compound	system	method	remark	E_seg relative to a substitutional site in bulk Rh (negative if bound) [eV]
Ru at the Σ9 (114)[1-10] symmetric tilt grain boundary in fcc Rh	substituting for Rh 0.7 Å from the boundary plane, one solute atom per 1.23 nm²	DFT-r2SCAN	this method missed its lab check	-0.04